Simulation summary

Crystal & Symmetry & System & Theory & Total energy per atom referenced to zero strain [meV/atom] & Stress along the uniaxial loading direction (positive for tension) [GPa] \\
\hline
CdHgC$_{4}$N$_{4}$S$_{4}$ & #82 & [100] axis strained uniaxially by -1.5% & DFT-LDA & 0.294 & -0.365 \\